First-principles data

| crystal | case | functional | remark | quadrupole coupling C_Q of ¹¹⁵In [MHz] |
|---|---|---|---|---|
| a-InGaZnO₄ cooled at a rate of 270 × 10¹² K/s | In atom (bonded to 6 O at 2.08 to 2.62 Å), quenched, defect-free, sample ID 2 | LAK on r²SCAN geometries | such values missed their lab check, which had only other elements; a learned potential made the glass | -270 |